Simulation summary

- gaseous Me-amd⁺, singlet, rearranged, cation of: the neutral radical of the N,N'-dimethylacetamidinato ligand: ωB97X-D3(BJ) smallest C–H separation 1.096 Å, smallest C–N separation 1.296 Å, shortest C-C distance 1.459 Å
- gaseous CH2CHCHCHCCH: PBE0-D3(BJ) minimum C–H bond length 1.060 Å, longest carbon-hydrogen bond length 1.09 Å, shortest C–C bond 1.200 Å, upper end of the C-C bond length range 1.44 Å
- gaseous CH3CH(OH)CH2NCH2: PBE0-D3(BJ) minimum C–H bond length 1.090 Å, longest carbon-hydrogen bond length 1.10 Å, minimum C–N bond length 1.260 Å, longest carbon-nitrogen bond length 1.44 Å, shortest C–C bond 1.510 Å, upper end of the C-C bond length range 1.52 Å
- gaseous guan⁺, singlet, rearranged, cation of: the neutral radical of the N,N'-diisopropyl-2-dimethylamidoguanidinato ligand: ωB97X-D3(BJ) smallest C–H separation 1.095 Å, shortest C-C distance 1.479 Å, smallest C–N separation 1.250 Å
- gaseous tfac⁺, singlet, rearranged, cation of: the neutral radical of the trifluoroacetylacetonato ligand: ωB97X-D3(BJ) smallest C–H separation 1.097 Å, shortest C-C distance 1.443 Å, smallest C–O separation 1.192 Å, smallest C–F separation 1.313 Å
- gaseous cyclo[C(CH2CH3)(SiH3)CHCHCHCH]: PBE0-D3(BJ) minimum C–H bond length 1.080 Å, longest carbon-hydrogen bond length 1.09 Å, shortest C–C bond 1.350 Å, upper end of the C-C bond length range 1.53 Å, distance between bonded Si and C atoms 1.92 Å, minimum Si–H bond length 1.480 Å
- gaseous NHMe⁺, singlet, rearranged, cation of: methylaminyl radical: ωB97X-D3(BJ) smallest C–H separation 1.087 Å, internuclear separation R(C–N) 1.272 Å, smallest N–H separation 1.018 Å
- gaseous CH3CH(CH3)NCHCHO: PBE0-D3(BJ) minimum C–H bond length 1.090 Å, longest carbon-hydrogen bond length 1.11 Å, shortest C–C bond 1.480 Å, upper end of the C-C bond length range 1.52 Å, minimum C–N bond length 1.260 Å, longest carbon-nitrogen bond length 1.45 Å
- gaseous CH2CHCHCCCH2: PBE0-D3(BJ) minimum C–H bond length 1.080 Å, longest carbon-hydrogen bond length 1.09 Å, shortest C–C bond 1.260 Å, upper end of the C-C bond length range 1.44 Å
- gaseous CH2CHCCH: PBE0-D3(BJ) minimum C–H bond length 1.060 Å, longest carbon-hydrogen bond length 1.09 Å, shortest C–C bond 1.200 Å, upper end of the C-C bond length range 1.42 Å